First-principles data

With vdW-DF3-opt2, we obtain for the (100) surface of Zr4Zn2S (space group C2/m) (4.4 Å film) (remark: doubtful: it includes the strain energy of another functional's geometry) a specific surface energy of 1.9 J/m^2.

With PET-OMAD-S (machine-learned potential), we obtain for the (100) Al1 Ba1 In1 Pd2 surface (space group P4/nmm) (4.6 Å thin film) a specific surface energy of 0.7 J/m^2.

Calculations on the (100) surface of YRh2Zn2 (space group P4/mbm) (18.0 Å film) with HSE12 (remark: doubtful: it includes the strain energy of another functional's geometry) yield a specific surface energy of 1.8 J/m^2.

With DFT-PBEsol, we obtain for the (010) surface of AuCuNi3Sn2 (space group Cm) (7.8 Å film) a specific surface energy of 1.3 J/m^2.

With DFT (LDA), we obtain for the (100) B1 Pt1 surface (space group I4/mmm) (5.7 Å thin film) (remark: doubtful: it includes the strain energy of another functional's geometry) a specific surface energy of 2.4 J/m^2.

Calculations on the (100) Co1 Cu1 Ni1 surface (space group P4/nmm) (4.9 Å thin film) with PET-OMat-S (machine-learned potential) yield a specific surface energy of 2.2 J/m^2.

With PET-OMAD-S (machine-learned potential), we obtain for the (100) As2 In1 Rb1 Zn1 surface (space group C2/m) (6.7 Å thin film) a specific surface energy of 0.3 J/m^2.

With DFT-PBEsol, we obtain for the (010) Bi3 Sb1 Te2 surface (space group C2/c) (7.0 Å thin film) a specific surface energy of 0.4 J/m^2.

Calculations on the (110) Fe1 Ga1 Mn1 Mo1 surface (space group F-43m) (6.1 Å thin film) with DFT-PBEsol yield a specific surface energy of 2.5 J/m^2.

Calculations on the (001) Ca1 In1 Mg1 surface (space group Pnma) (17.5 Å thin film) with DFT-r2SCAN yield a specific surface energy of 0.8 J/m^2.

With SevenNet-l3i5 (machine-learned potential), we obtain for the (010) Ca1 F6 Mn1 surface (space group C2/m) (11.4 Å thin film) a specific surface energy of 0.5 J/m^2.

Calculations on the (11-20) surface of Na3LaCl6 (space group R-3) (10.5 Å film) with DFT-PBEsol yield a specific surface energy of 0.3 J/m^2.

With DFT-HSE06, we obtain for the (101) Al4 Ge2 La2 Ni1 surface (space group I4/mmm) (4.1 Å thin film) (remark: doubtful: it includes the strain energy of another functional's geometry) a specific surface energy of 1.3 J/m^2.

With DFT-PBEsol, we obtain for the (001) Ba1 Ca1 Sn1 surface (space group Pnma) (9.6 Å thin film) a specific surface energy of 0.6 J/m^2.

Calculations on the (11-20) Ba1 Pt1 Sr1 Zn1 surface (space group R3m) (6.7 Å thin film) with r2SCAN+SOC (remark: doubtful: it includes the strain energy of another functional's geometry) yield a specific surface energy of 0.6 J/m^2.

Calculations on the (001) Cr2 Fe1 S4 surface (space group C2/m) (5.1 Å thin film) with DFT-HSE06 (remark: doubtful: it includes the strain energy of another functional's geometry) yield a specific surface energy of 1.4 J/m^2.

Calculations on the (11-20) Br6 Hg2 Na1 Rb1 surface (space group R-3) (10.7 Å thin film) with HSE12s+SOC (remark: doubtful: it includes the strain energy of another functional's geometry) yield a specific surface energy of 0.0 J/m^2.

Calculations on the (110) Hf1 Mg1 Pd1 Zr1 surface (space group P4mm) (11.5 Å thin film) with r2SCAN+SOC (remark: doubtful: it includes the strain energy of another functional's geometry) yield a specific surface energy of 1.7 J/m^2.

With DFT-r2SCAN, we obtain for the (100) In1 La2 Rh2 surface (space group P4/mbm) (7.6 Å thin film) a specific surface energy of 1.0 J/m^2.

Calculations on the (101) surface of tetragonal YNbO4 (space group I41/a) (9.3 Å film) with DFT-r2SCAN yield a specific surface energy of 1.2 J/m^2.

Calculations on the (100) Al2 Nb3 surface (space group P4/mbm) (17.4 Å thin film) with PET-MAD-S 1.6 (machine-learned potential) yield a specific surface energy of 2.6 J/m^2.

With MACE-MPA-0 (machine-learned potential), we obtain for the (11-20) Ni3 Si4 surface (space group R-3m) (9.0 Å thin film) a specific surface energy of 1.6 J/m^2.

Calculations on the (010) Br2 Li5 N1 surface (space group Immm) (6.0 Å thin film) with HISS (remark: doubtful: it includes the strain energy of another functional's geometry) yield a specific surface energy of 0.3 J/m^2.

Calculations on the (10-11) ilmenite-type ZnGeO3 surface (space group R-3) (4.1 Å thin film) with r2SCAN+D3(BJ) yield a specific surface energy of 1.1 J/m^2.